Calculated properties

r2SCAN ΔSCF run on In-Ga-Zn oxide (amorphous, 2:3:1 metal atomic ratio), Ga atom (neighbours O at 1.83, 1.87, 1.93, 2.03 and 2.09 Å; nearest metal Ga at 3.01 Å; 2.85 Å from the defect) at interstitial H (charge +1; as a hydroxyl; nearest metals Ga at 2.6 Å, Ga at 2.6 Å, In at 2.7 Å, Zn at 2.8 Å and Ga at 2.8 Å) (remark: not checked against measurements; a learned potential made the glass; includes a lasting rearrangement of the glass; without the cell's charged background, about 0.2 eV higher per unit of positive charge) finished: Ga 2p BE shift vs. mean Ga BE of the defect-free film = -0.02 eV
HSE06 ΔSCF on r2SCAN geometries run on amorphous Ga-Zn oxide (Ga:Zn = 1:1), Ga atom (with a share of the trapped electrons; neighbours O at 1.87, 1.93 and 1.95 Å; nearest metal Ga at 2.49 Å; 1.63 Å from the defect) at an O vacancy (charge 0; the missing O was bonded to 2 Ga and 2 Zn; nearest metals Ga at 1.2 Å, Ga at 1.6 Å, Zn at 2.4 Å, Zn at 2.4 Å and Zn at 3.4 Å) (remark: not checked against measurements; a learned potential made the glass) finished: Ga 2p BE shift vs. mean Ga BE of the defect-free film = -0.25 eV